We ran r2SCAN+U on tetragonal MgCoAlO$_4$ (magnesium cobalt aluminum oxide) [P4$_1$22] and found that its total magnetic moment per atom is 0.00 μ_B/atom.

When trigonal Nb$_6$V$_3$O$_{11}$ (niobium vanadium oxide) [P$\bar{3}$m1] is calculated with DFT (r2SCAN), the total magnetic moment per atom is 0.00 μ_B/atom.

When rhombohedral Cs$_3$C$_4$S [R$\bar{3}$m] is calculated with a learned potential, on a structure that the potential relaxed and DFT didn't, the MLIP-relaxed volume (no DFT relaxation) is 31.85 Å³/atom, the energy of formation ΔE$_f$ from a machine-learned interatomic potential at the geometry optimized with that potential rather than DFT is -0.431 eV atom⁻¹ and the MLIP energy above competing phases (MLIP-relaxed structure, no DFT relaxation) is 72 meV atom⁻¹.

When the (103) surface of LaAcO2Te [I4mm] is calculated with r2SCAN+rVV10, the E$_{surf}$ is 0.82 J/m2.

We ran r2SCAN, for one domain at 0 K on monoclinic LaGaAlN$_3$ (lanthanum gallium aluminum nitride) [Cc] and found that its magnitude of d$_{33}$ along [001] is 2.0 pC/N.

We ran a learned potential, quasi-harmonic to first order, on a structure that the potential relaxed and DFT didn't on rhombohedral Sc$_2$GaS$_4$ (scandium gallium sulfide) [R$\bar{3}$m] and found that its average linear thermal expansion coefficient at 300 K (machine-learning potential) is 9.2 ×10⁻⁶ K⁻¹, its MLIP-predicted mean CLTE, 300 K to 1000 K is 10.1 ×10⁻⁶ K⁻¹, its thermodynamic Grüneisen parameter at 300 K computed with a machine-learned interatomic potential is 0.72, its thermal pressure coefficient at 300 K from a machine-learning potential is 1.10 MPa/K, its axial thermal expansivity along a at T = 300 K using a machine-learned force field is 11.1 ×10⁻⁶ K⁻¹ and its b-axis CTE at 300 K (ML potential) is 11.1 ×10⁻⁶ K⁻¹.

We ran Boltzmann equation in PET-MAD, on a structure that the potential relaxed and DFT didn't on hexagonal SrLaBi$_3$Si$_3$O$_{13}$ [P6$_3$] (temperature: 300) and found that its off-diagonal fraction κ$_{OD}$/κ$_L$ at 300 K (phonon Boltzmann transport, MLFF) is 50.78 %, its fractional four-phonon scattering rate Γ$_4$/Γ$_{tot}$ of heat-carrying phonons at 300 K from the Boltzmann transport equation (BTE) using an ML interatomic potential is 10.5 %, its MLIP-BTE mean free path Λ$_{50}$ at 50% thermal conductivity accumulation at 300 K is 7.9 nm, its 300 K lattice thermal conductivity (LTC) along a from the Peierls–Boltzmann equation using a machine-learned potential is 0.90 W/mK, its MLIP-based phonon thermal conductivity in the b direction at 300 K from Boltzmann transport theory is 0.90 W/mK and its κ$_L$ along c at 300 K (MLIP-BTE) is 1.18 W/mK.

We ran AMSET without the carriers' screening of phonons (r2SCAN's bands fitted to HSE06's, with spin-orbit coupling) on triclinic CuAgP$_4$ (copper silver phosphide) [P$\bar{1}$] (temperature: 600, bands: hse06, carriers: holes, doping: 19) and found that its relative contribution of polar optical phonons to hole scattering in the pure crystal at 600 K is 64 %, its Fröhlich scattering rate for holes in the pristine material at 600 K is 14.9 per ps, its electrical conductivity σ computed with AMSET for 10¹⁹ cm⁻³ hole doping at 600 K is 139 S/cm and its Seebeck coefficient calculated with AMSET at 600 K and a hole concentration of 10¹⁹ cm⁻³ is 409 uV/K.

When cubic LiGa$_4$GeO$_8$ [F$\bar{4}$3m] is calculated with DFT (r2SCAN), the total magnetic moment per atom is 0.00 μ_B/atom.

When monoclinic Ba$_2$AuO$_3$ (barium gold oxide) [C2/m] is calculated with r2SCAN+rVV10, the mean atomic volume is 18.4 Å³/atom.

When tetragonal V$_2$WO$_6$ (vanadium tungsten oxide) [P4$_2$/mnm] is calculated with derived from Berry phases for the Born charges (r2SCAN+U), the largest principal value of Z*(W) is 10.67 e.

When a (01$\bar{1}$2)-oriented surface of rhombohedral (As$_2$)(S$_6$)$_2$(As$_4$O$_6$)$_2$ [R$\bar{3}$m] is calculated with r2SCAN+rVV10, the E$_{surf}$ is 0.10 J/m2.

When γ-Sb$_2$O$_3$ is calculated with DFT (r2SCAN), the formation energy per atom is -1.37 eV atom⁻¹. Measurements on Sb4O6 (phase not stated) find a formation enthalpy of -1441 kJ/mol (298.15 K).

When ZnIn3AsSe4 [R3m] is calculated with DFT (r2SCAN), the optical permittivity ε$_{opt}$ is 6.80.

When In8Sn2O15 [C2/c] is calculated with DFT (r2SCAN), the smallest principal value of the plasma frequency tensor is 2.79 eV, the free-carrier plasma frequency along the direction where it is highest is 3.39 eV, the ω$_p$ (E ∥ a) is 3.33 eV, the intraband plasma frequency for b-axis polarisation is 3.39 eV, the Drude plasma frequency for E ∥ c is 2.80 eV and the root mean square Fermi velocity is 8.35 10⁵ m/s.

We ran derived from AMSET without the carriers' screening of phonons (r2SCAN's bands fitted to HSE06's, with spin-orbit coupling), and from the phonons' Boltzmann equation (r2SCAN+rVV10) on hexagonal antiperovskite Ba$_3$BiN and found that its p-type zT_max at 600 K with κ$_{lat}$ extrapolated from 300 K is 0.32.